Computed values

DFT-PBEsol gives monoclinic Ag3PTe2S2 [Pc] an enthalpy of formation of -0.04 eV per atom. DFT-PBEsol predicts that Hf substituting for Ti (next to 2 Al and 10 Ti) in Ti8Al [I4/mmm] (1 in 24) has a density of states within about 0.4 eV of the Fermi energy of 1.316 states/eV per atom. DFT (r2SCAN) gives tetragonal MgCdSSe [P4/mmm] an enthalpy of formation of -1.10 eV per atom. hybrid DFT (HSE06) gives Ga substituting for Pb (site 1 of 2) in Pb3Cd2S5 [C2/m] (1 in 9) (remark: doubtful: it includes the strain energy of another functional's geometry) a ΔE_sub of 1.06 eV.